Computed values

Formula	Space group	System	Theory	Remark	Result	experiment
TiV5W6	#71	(001) surface plane, 6.5 Å film	HSE06 hybrid DFT	-	DOS within ~0.2 eV of EF 0.796 states/eV per atom	-
Mo3N2	#167	(10-11) surface plane, 8.3 Å film	HSE06 hybrid DFT	-	work function Φ 4.07 eV	-
Zr6MnPb2	#189	-	optPBE-vdW	-	DOS within ~0.4 eV of EF 1.086 states/eV per atom	-
ordered Hg0.75Zn0.25Te	#160	(11-20) surface plane, 4.5 Å film	HSE06 hybrid DFT	-	calculated band gap 2.18 eV	-
Ba3Fe2PbO9	#164	-	PBEsol+DMFT	-	largest long-lived d-shell local moment in the paramagnetic state 3.812 μB; instantaneous d-shell moment (maximum over sites) 3.966 μB	-
Ta2W	#139	(001) surface plane, 19.5 Å film	PET-OMat-S (machine-learned potential)	-	specific surface energy 2.69 J m⁻²	-
ordered InAs0.5Sb0.5	#6	neutral antisite Sb on the In sublattice (site 3 of 6), 24-atom cell, from the pure elements	PBEsol+D3(BJ)	doubtful: it includes the strain energy of another functional's geometry	E_f 1.50 eV	-
Ge10Sn3SiC2	#8	-	PET-MAD-S 1.6 (machine-learned potential)	-	polycrystalline longitudinal elastic wave velocity vl 4.911 km/s; polycrystalline shear wave velocity 2.791 km/s; elastic Debye temperature θD 332.6 K	-
WMoSi4C6	#156	Al atom occupying a Si lattice site (site 1 of 4), 1 in 16	HSE06 hybrid DFT	doubtful: it includes the strain energy of another functional's geometry	ΔE_sub 0.40 eV	-
Ba2CuO2F	#166	neutral Ba monovacancy, 42-atom cell	N12	-	M_tot per cell 1.999 μB; maximum atom-resolved spin moment 0.190 μB	-
CaLaSi2	-	(001) surface slab, about 13 Å thick (on the ordered crystal's own axes), with Ge for the outermost Si	DFT (PBEsol)	-	calculated band gap 0.00 eV	-
CdZn7S5Se3	#156	Sb atom occupying a S lattice site (site 2 of 5), 1 in 15	OFR2	doubtful: it includes the strain energy of another functional's geometry	ΔE_sub 2.82 eV	-
MnRh5Cu2	#139	(100) surface plane, 9.4 Å film	DFT (PBEsol)	-	specific surface energy 2.58 J m⁻²	-
Ba3AgAu3In2	#8	-	DFT (PBEsol)	-	volume 28.2 Å³/atom	-
Sn4S4TeSe3	#6	-	rev-vdW-DF2	-	DOS within ~0.4 eV of EF 0.139 states/eV per atom; ΔH_mix relative to SnSSe (Pmc21) and SnSTe (Pmc21) 7.732 meV per atom	-
TiNb	-	(110) surface slab, about 10 Å thick, with Ta for the outermost Nb	HSE12s	-	calculated band gap 0.00 eV	-
NbMoSeTe3	#156	Ta atom occupying a Nb lattice site, 1 in 4	r²SCAN+rVV10	-	spin polarisation in the vicinity of the Fermi level -17.09 %; maximum atom-resolved spin moment 0.599 μB	-
In2PSb	Amm2	-	r2SCAN meta-GGA	-	volume 25.3 Å³/atom	-
Ca2YAu2AgIn3	Amm2	(010) surface, 20.3 Å film	DFT (PBEsol)	-	calculated band gap 0.00 eV	-
CeCoSi2	#63	Ga atom occupying a Si lattice site (3-fold site), 1 in 16	SOGGA	-	ΔE_sub 0.73 eV	-
K6CuSi2O8	#2	S atom occupying an O lattice site (site 3 of 4), 6.25% S	DFT (PBEsol)	doubtful	calculated widest band gap in the vicinity of the Fermi level 1.218 eV	-
CaMnCl4	-	free-standing 2D crystal	r2SCAN meta-GGA	-	maximum atom-resolved spin moment 4.588 μB	-
Pb3O4	#55	-	DFT-LDA	doubtful: it includes the strain energy of another functional's geometry	heat of formation -1.25 eV per atom	Pb3O4 (tetragonal, P42/mbc): formation enthalpy -734.7 kJ/mol (298 K)
MgLaPdSi2	#119	(100) surface plane, 10.4 Å film	DFT (PBEsol)	-	DOS within ~0.2 eV of EF 0.408 states/eV per atom	-